PBE0 predicts that Hg6S4SeTe in P3m1 (-1% uniaxial strain along [11-20]) (remark: doubtful) has a calculated band gap of 0.74 eV.
r2SCAN predicts that Cd₃STe₂ in Imm2 (-3% equibiaxial strain in (001)) has a longest distance from Cd to its first shell of neighbours of 2.821 Å and a strain normal to the (001) plane of 4.153 %.